With TM, we obtain for orthorhombic Ag1 Al12 Cu3 (Fmmm) a DOS within ~0.4 eV of E_F of 0.292 states/eV per atom.
With HSE, we obtain for tetragonal As1 In6 Sb5 (P4mm) (remark: doubtful) a DOS within ~0.4 eV of E_F of 0.240 states/eV per atom.
Calculations on a calcium dopant on a gold site in L12 AuCu3 (1 out of 8) with SG4 yield a DOS within ~0.4 eV of E_F of 0.308 states/eV per atom.
Calculations on Hf substituting for Y in Y2RuNi (P4/mmm) (1 in 16) with AM05 yield a DOS within ~0.4 eV of E_F of 0.508 states/eV per atom.
Calculations on neutral antisite scandium on the gallium sublattice in cubic Co1 Ga1 Ni1 Sc1 (F-43m) (32-site supercell) with HSE yield a DOS within ~0.4 eV of E_F of 0.257 states/eV per atom, a spin polarization near the Fermi level of 52.32 %, a total spin magnetic moment of the cell of 8.039 μ_B and a highest spin magnetic moment among all atomic sites of 1.527 μ_B.
With r²SCAN, we obtain for Bi substituting for Ge (site 10 of 12) in SnGe3 (Cm) (1 in 36) a DOS within ~0.4 eV of E_F of 0.115 states/eV per atom.
With HSE, we obtain for neutral antisite nickel on the copper sublattice (next to 6 Cu and 6 Ni) in trigonal Cu7 Ni2 (P-31m) (27-site supercell) a DOS within ~0.4 eV of E_F of 0.344 states/eV per atom.
With v2-sregTM, we obtain for cubic Nb1 O1 (Pm-3m) a DOS within ~0.4 eV of E_F of 0.403 states/eV per atom.